DFT results

crystal  symmetry  case  theory  remark  result
TiC  Fm-3m  Co on Ti's site, rich limits set by the pure elements or spontaneous vacancies, ignoring other compounds  RPBE on r2SCAN geometries  not checked against measurements  E_sol(Co), Ti-rich, μ_Co = E_bulk(Co) 2.82 eV; E_sol(Co), C-rich, μ_Co = E_bulk(Co) 2.32 eV
Pca2_1 HfO₂ (010) slab in vacuum (6 cation layers)  -  polar axis c, with 1 × (O replaced by 2 Cl) on each face per 26 Å² cell  HSE06 on r2SCAN+rVV10 geometries  this method missed its lab check; the k-mesh can miss a band edge  ionization energy from the bulk VBM averaged over both surfaces 9.70 eV
CaRhIn4  Pmma  r2SCAN structure, axes b < c < a  r2SCAN with spin–orbit coupling + Boltzmann transport with a constant mean free path  the same calculation in r2SCAN missed its lab check  apparent carrier density 1/(e·abs(⟨RH⟩)) at 295 K 0.893 ×10²² cm⁻³; Hall mobility per nm of mean free path at 295 K 2.33 cm²/(V s)
SiHF₂(a) → SiF₂(a) + H(a) on the Mo(321) facet  -  -  optB88-vdW//rev-vdW-DF2  not checked against measurements  reaction energy for separately adsorbed reactants and products -0.27 eV
bare Co(0001)  -  bis(ethylcyclopentadienyl)ruthenium adsorbed on a full inhibitor layer of (dimethylamino)trimethylsilane (bound by SiMe3(NMe2) → SiC5H14N* + ½ H2; 2.0 per nm²), less one molecule per cell,, 1.47 nm² cell  transition-state theory on rev-vdW-DF2//r2SCAN+rVV10  not checked against measurements; with estimated vibrations  kB T² d ln k_des/dT for molecular desorption at 250 °C 1.02 eV; lg(k_des/s⁻¹), molecular desorption, T = 150 °C 6.1; lg(k_des/s⁻¹), molecular desorption, T = 250 °C 8.4; lg(k_des/s⁻¹), molecular desorption, T = 350 °C 10.0
e + BF(OH) → OH + BF+ + 2e (dissociative ionization, gas phase)  -  -  r2SCAN-D4//ωB97X-D3(BJ)  not checked against measurements  Eth (thermochemical, 0 K) 15.04 eV
dissociative electron attachment to gas-phase InH₃(CO) yielding InH₂(CO)⁻ + H  -  -  ωB97M-V//ωB97X-D3(BJ)  not checked against measurements  Eth (thermochemical, 0 K) 1.72 eV
Cu3Al  Pmmn  (001) top surface, current in that plane and perpendicular to [100], single crystal with fully diffuse surfaces, with the a axis shorter than b  r2SCAN + a Boltzmann size-effect model  not checked against measurements; its bulk resistivity comes from a calculation that missed its lab check  ρ_film (5 nm, 295 K) 9.74 uOhm cm; ρ_film (10 nm, 295 K) 7.78 uOhm cm; ρ_film (20 nm, 295 K) 6.57 uOhm cm
the gas-phase insertion AlF3 + SiH2 → Al(SiH2F)F2  -  -  PW6B95-D3(BJ)//ωB97X-D3(BJ)  the same calculation in ωB97M-V missed its lab check on activation energies  H(TS) − ΣH(isolated starting reactants) at 298 K for step 2 of 2 on the singlet path -144.5 kJ mol⁻¹
tetragonal P42/nmc Hf₀.₅Zr₀.₅O₂ with Si substituting 6.25% of the cations  -  clamped to the polar phase's (001) plane at -1% biaxial strain, in its own lowest orientation, one quasi-random Hf15Zr15Si2O64 cell  DFT-LDA  the same calculation in r2SCAN+rVV10 missed its lab check; the tetragonal cell is distorted, and is tetragonal only on average  average low-frequency dielectric constant at constant strain 42.2; static permittivity normal to the film at fixed strain, with its fourfold axis in the film's plane 45.4; minimum principal static dielectric constant (clamped, constant strain) 19.0; middle eigenvalue of the static dielectric tensor at fixed strain 33.7; maximum principal value of the clamped static dielectric tensor (constant strain) 73.8
oxidative addition Rh(acac)(g) + H₂(g) → RhH₂(acac)(g)  -  acac: acetylacetonate  PW6B95-D3(BJ)//ωB97X-D3(BJ)  the same calculation in ωB97M-V missed its lab check on transition metals' reaction enthalpies; a ground state's spin is unsure; a species has a lower, rearranged form  ΔrH(298 K) -65.9 kJ mol⁻¹
a-In-Ga-O (cation ratio In:Ga = 3:1)  -  O atom (neighbours Ga at 1.93 Å (which has 5 O), In at 2.08 Å (4 O), In at 2.24 Å (6 O), In at 2.30 Å (5 O); 2.91 Å from the defect) at an O vacancy (charge +1; the missing O was bonded to 3 In; nearest metals In at 2.1 Å, In at 2.3 Å, In at 2.4 Å, In at 2.8 Å and Ga at 3.7 Å)  r2SCAN meta-GGA  not checked against measurements; a learned potential made the glass; it may ionize in a larger cell; this form is never the stable one in HSE06  ¹⁷O a_iso -66.4 MHz; smallest-magnitude ¹⁷O A-tensor principal component -54.9 MHz; principal value of A(¹⁷O) with the second-largest magnitude -55.4 MHz; principal value of A(¹⁷O) with the largest magnitude -88.9 MHz